Simulation summary

compound, symmetry, method, V/N [Å³ per atom]
Be3HgTe4, P-43m, HSE, 25
AlSiP, Cm, r²SCAN, 21
MgCd2CuO4, Cmmm, SOGGA, 12
PdAu3Sn6, P3m1, GGA-PBEsol, 23
IrRh3, I4/mmm, r2SCAN+SOC, 14
Sn2HgSeTe2, C2, PET-OMat-S (machine-learned potential), 30
CaPt3Si, I4mm, HSE, 18
ordered Tl2CSe2.5S0.5, P1, r²SCAN, 28
Sb2ScAlO6, R3m, OFR2, 13
GeHfO3, R3m, HSE, 14
ordered ScTa0.5Nb0.5O4, P2, GGA-PBEsol, 12
KCl3, P-1, MACE-MPA-0 (machine-learned potential), 36
Zr4Ta2SiC4, C2/m, GGA-PBEsol, 14
Cs2SrSn2Se4, C2/m, r²SCAN, 36
Co6Pt2Ni, C2/m, GGA-PBEsol, 12
Cu2HgSnSeS3, Cm, MACE-MPA-0 (machine-learned potential), 23